## Mn₂TiO₄ in P4₃22
r2SCAN meta-GGA results
bulk elastic modulus: 157 GPa

## cubic SrMoO3 in Pm-3m
r2SCAN meta-GGA results
bulk elastic modulus: 191 GPa

## Ba2ZnOsO6 in Fm-3m
r2SCAN meta-GGA results
bulk elastic modulus: 144 GPa

## Mg₂V₃O₈ in C2/m
r2SCAN+U results
bulk elastic modulus: 148 GPa

## Pd3S2 in R32
r2SCAN meta-GGA results
bulk elastic modulus: 113 GPa

## RbPrTe₄ in P4/nbm
r2SCAN meta-GGA results
bulk elastic modulus: 26 GPa

## Sr₄CoSbO₈ in Cmmm
r2SCAN+U+rVV10 results
bulk elastic modulus: 122 GPa

## Li₂LaGa₄ in R3̄m
r2SCAN+D4 results
bulk elastic modulus: 58 GPa